DFT results

intermetallic Mn₂Ir [Cmcm]; r2SCAN+DMFT at 600 K with a fixed double counting, paramagnetic, from the conductivity under 0.5 eV; plasma energy of the conductivity under 0.5 eV by DMFT: 4.74 eV
intermetallic Mn₂Fe₅Al [P4/mmm], double counting: fixed, bands: r2scan, kelvin: 600, wavelength: 5000; r2SCAN+DMFT at 600 K with a fixed double counting, paramagnetic, from the conductivity under 0.5 eV; plasma energy of the conductivity under 0.5 eV by DMFT: 4.93 eV
Fe₂AlB₂ MAB phase; r2SCAN+DMFT at 600 K with a fixed double counting, paramagnetic, from the conductivity under 0.5 eV; plasma energy of the conductivity under 0.5 eV by DMFT: 3.62 eV
titanium oxide Ti₃O₅ [C2/m]; r2SCAN+DMFT at 600 K with no U on the anions, paramagnetic, from the conductivity under 0.5 eV; plasma energy of the conductivity under 0.5 eV by DMFT: 2.70 eV